hydroxylated monoclinic ZrO2(-111), with 4.5 bridging OH per nm², surface Zr atom (bonded to 6 O, and to O of the adsorbate; 1.6 Å below the adsorbate-free surface's top heavy atom; one of 2 alike) beside intact adsorbed HCOOH, coverage 0.75 per nm² | r²SCAN ΔSCF on r²SCAN+rVV10 geometries (remark: its lab check passed, but had no case like this; at best metastable, as a reacted form is lower; a bond of the surface opens; less sure for a transition metal in a compound) | binding energy offset of the zirconium 3d5/2 photoemission peak from the substrate's own peak: 0.21 eV | Zr 3d5/2 initial-state shift vs. the substrate line: 0.11 eV | final-state term of ΔE$_{B}$(Zr 3d5/2) relative to the substrate peak: 0.10 eV